1. Rb2TlHgF6 (Fm-3m): r²SCAN net spin moment 0.00 μ_B/atom
2. tetragonal VMnO4 (I41md): r²SCAN maximum on-site magnetic moment 2.62 μ_B, magnetic energy difference ΔE = E_other − EFM (lowest-energy other order) 14 meV per magnetic atom
3. rhombohedral SnBi2Te4 (R-3m): HSEsol net spin moment 0.00 μ_B/atom
4. orthorhombic Cu2Y2O5 (Pnn2): r²SCAN (remark: the magnetic order is undecided) net spin moment 0.00 μ_B/atom
5. hexagonal LaB2N3 (P63/mcm): r²SCAN net spin moment 0.00 μ_B/atom
6. orthorhombic ScY7O12 (I212121): HSE06 theoretical min. direct gap 5.75 eV
7. Nb2Mn3Fe (P63/mmc): PBE magnetization μ_0M (PBE) 0.00 T
8. filled skutterudite Rh4LaP12: PBE formation energy -0.67 eV per atom
9. Hf3(BO3)4 (R-3): PBE cell volume per atom 12.9 Å³ per atom
10. 12R-Cs2NaFeF6 (R-3m): PBE maximum on-site magnetic moment 3.94 μ_B, spontaneous magnetization 0.00 T, magnetic energy difference ΔE = E_other − EFM (lowest-energy other order) -1 meV per magnetic atom
11. hexagonal SrNaP (P-62m): HSE06 theoretical min. direct gap 2.00 eV
12. Ag2BiTeI3 (Amm2): r²SCAN+rVV10 theoretical bandgap energy 1.61 eV
13. rhombohedral MoNiO3 (R3c): r²SCAN+U maximum on-site magnetic moment 1.64 μ_B, spontaneous magnetization 0.00 T, magnetic energy difference ΔE = E_other − EFM (lowest-energy other order) -49 meV per magnetic atom
14. Mg2(CN2)Cl2 (C2/m), no spin: r²SCAN formation energy -1.27 eV per atom
15. tetragonal InBe2LiTe4 (I-4): HSEsol theoretical min. direct gap 2.05 eV, ρ 5.15 g/cc, signed distance to the hull of all other phases (positive above) 24 meV/atom
16. monoclinic CrSc2FeN4 (C2): HSE06+D3 theoretical min. direct gap 1.67 eV, ρ 5.30 g/cc